First-principles data

gaseous CH3CH2OSi(CH2CH2CH2)(OCH2CH3)2 was studied in ωB97M-V//ωB97X-D3(BJ) (remark: not checked against measurements), where its IP_ad (cation rearranges during geometry optimization) equals 5.48 eV.

gaseous Ir(OMe) (name: methoxoiridium) was studied in r2SCAN-D4//ωB97X-D3(BJ) (remark: not checked against measurements), where its ionization energy (adiabatic) equals 8.22 eV and its vertical electron affinity equals 1.24 eV.

Within CCSD(T)//ωB97X-D3(BJ), gaseous MoF4 (name: molybdenum tetrafluoride) (remark: not checked against measurements) is found to have an ionization energy (adiabatic) of 9.53 eV, a vertical electron affinity of 0.40 eV, an AEA of 2.54 eV and an anion vertical electron detachment energy (VEDE) of 3.84 eV.

Within ωB97M-V//ωB97X-D3(BJ), gaseous CoMe(CO)2 (name: dicarbonyl(methyl)cobalt) (remark: not checked against measurements; a ground state's spin is unsure) is found to have an ionization energy (adiabatic) of 7.52 eV.

gaseous ReS3 (name: rhenium trisulfide) was studied in ωB97M-V//ωB97X-D3(BJ) (remark: not checked against measurements), where its ionization energy (adiabatic) equals 9.24 eV, its vertical electron affinity equals 3.32 eV, its AEA equals 3.50 eV and its anion vertical electron detachment energy (VEDE) equals 3.55 eV.

Within PBE0-D3(BJ)//ωB97X-D3(BJ), gaseous Co(CO)(NO)(N2) (name: carbonyl(dinitrogen)(nitrosyl)cobalt) (remark: not checked against measurements) is found to have an ionization energy (adiabatic) of 7.33 eV and a vertical electron affinity of 1.07 eV.

Within ωB97M-V//ωB97X-D3(BJ), gaseous Co(CO)(NO)(PH3) (name: carbonyl(nitrosyl)(phosphine)cobalt) (remark: not checked against measurements; spin-contaminated) is found to have an ionization energy (adiabatic) of 6.70 eV, a vertical electron affinity of 0.54 eV and an AEA of 0.95 eV.

gaseous SF3Br (name: bromotrifluorosulfur) was studied in r2SCAN-D4//ωB97X-D3(BJ), where its ionization energy (adiabatic) equals 9.85 eV.

Within r2SCAN-D4//ωB97X-D3(BJ), gaseous Hthd (name: 2,2,6,6-tetramethyl-3,5-heptanedione (enol)) is found to have an ionization energy (adiabatic) of 8.15 eV.

Within ωB97M-V//ωB97X-D3(BJ), gaseous HfF3(py) (name: trifluoro(pyridine)hafnium) (remark: not checked against measurements) is found to have an ionization energy (adiabatic) of 5.54 eV.

gaseous SiFCl2 (name: dichlorofluorosilyl radical) was studied in PBE0-D3(BJ)//ωB97X-D3(BJ), where its ionization energy (adiabatic) equals 8.26 eV.

Within ωB97M-V//ωB97X-D3(BJ), gaseous SiClI2 (name: chlorodiiodosilyl radical) is found to have an ionization energy (adiabatic) of 7.36 eV.

Within ωB97M-V//ωB97X-D3(BJ), gaseous SnCpMe2 (name: (cyclopentadienyl)dimethyltin) (remark: not checked against measurements) is found to have an ionization energy (adiabatic) of 5.90 eV.

gaseous Al(tBu)Cl2 (name: (tert-butyl)dichloroaluminium) was studied in r2SCAN-D4//ωB97X-D3(BJ), where its ionization energy (adiabatic) equals 8.35 eV.

gaseous Re(NMe2) (name: (dimethylamido)rhenium) was studied in r2SCAN-D4//ωB97X-D3(BJ) (remark: not checked against measurements; a ground state's spin is unsure), where its ionization energy (adiabatic) equals 6.43 eV.

Within PBE0-D3(BJ)//ωB97X-D3(BJ), gaseous IrClBr2 (name: dibromochloroiridium) (remark: not checked against measurements; a ground state's spin is unsure) is found to have an ionization energy (adiabatic) of 9.16 eV, an AEA of 3.26 eV and an anion vertical electron detachment energy (VEDE) of 3.41 eV.

gaseous CH2I2 (name: diiodomethane) was studied in ωB97M-V//ωB97X-D3(BJ) (remark: not checked against measurements), where its IP_ad (cation rearranges during geometry optimization) equals 9.10 eV, its vertical electron affinity equals 0.07 eV and its AEA to a weakly bound anionic complex of fragments equals 1.13 eV.

Within ωB97M-V//ωB97X-D3(BJ), gaseous NbF4(NH3) (name: amminetetrafluoroniobium) (remark: not checked against measurements) is found to have an ionization energy (adiabatic) of 7.23 eV.

Within ωB97M-V//ωB97X-D3(BJ), gaseous CH3CH2CH2CH2CH2CHNH2 (remark: not checked against measurements) is found to have an ionization energy (adiabatic) of 5.42 eV.

Within ωB97M-V//ωB97X-D3(BJ), gaseous ZnMe(thf) (name: methyl(tetrahydrofuran)zinc) (remark: not checked against measurements) is found to have an ionization energy (adiabatic) of 4.86 eV.

Within PBE0-D3(BJ)//ωB97X-D3(BJ), gaseous CuCl (name: copper monochloride) (remark: not checked against measurements) is found to have an ionization energy (adiabatic) of 9.95 eV, a vertical electron affinity of 1.36 eV, an AEA of 1.39 eV and an anion vertical electron detachment energy (VEDE) of 1.53 eV.

Within ωB97M-V//ωB97X-D3(BJ), gaseous TiF3(thf) (name: trifluoro(tetrahydrofuran)titanium) (remark: not checked against measurements) is found to have an ionization energy (adiabatic) of 6.83 eV.

Within ωB97M-V//ωB97X-D3(BJ), gaseous GeMe2(NHMe) (name: dimethyl(methylamido)germanium) (remark: not checked against measurements) is found to have an ionization energy (adiabatic) of 5.76 eV.

Within B2GP-PLYP-D3(BJ)//ωB97X-D3(BJ), gaseous AlH(iBu) (name: hydrido(isobutyl)aluminium) is found to have an ionization energy (adiabatic) of 6.14 eV.

gaseous WF3 (name: tungsten trifluoride) was studied in ωB97M-V//ωB97X-D3(BJ) (remark: not checked against measurements; includes a large, rough spin-orbit shift; a ground state's spin is unsure; spin-contaminated), where its ionization energy (adiabatic) equals 8.37 eV.

Within CCSD(T)//ωB97X-D3(BJ), gaseous MoFCl4 (name: tetrachlorofluoromolybdenum) (remark: not checked against measurements) is found to have an ionization energy (adiabatic) of 9.27 eV, a vertical electron affinity of 3.70 eV, an AEA of 4.08 eV and an anion vertical electron detachment energy (VEDE) of 4.26 eV.

Within ωB97M-V//ωB97X-D3(BJ), gaseous (CH3)2CN (remark: not checked against measurements) is found to have an IP_ad (cation rearranges during geometry optimization) of 6.21 eV.

gaseous SiMe(iBu) (name: isobutyl(methyl)silicon) was studied in ωB97M-V//ωB97X-D3(BJ) (remark: not checked against measurements), where its ionization energy (adiabatic) equals 7.42 eV.

gaseous GaClI2 (name: chlorodiiodogallium) was studied in ωB97M-V//ωB97X-D3(BJ) (remark: not checked against measurements), where its ionization energy (adiabatic) equals 9.61 eV and its AEA equals 2.10 eV.

Within ωB97M-V//ωB97X-D3(BJ), gaseous FeO(OH)2 (name: dihydroxooxoiron) (remark: not checked against measurements; a ground state's spin is unsure; spin-contaminated) is found to have an ionization energy (adiabatic) of 10.19 eV.

gaseous Si2H3 (name: disilenyl radical) was studied in CCSD(T)//ωB97X-D3(BJ), where its ionization energy (adiabatic) equals 7.46 eV and its AEA equals 2.26 eV.

Within CCSD(T)//ωB97X-D3(BJ), gaseous AlMe2(NMe2) (name: (dimethylamido)dimethylaluminium) (remark: not checked against measurements) is found to have an ionization energy (adiabatic) of 7.83 eV.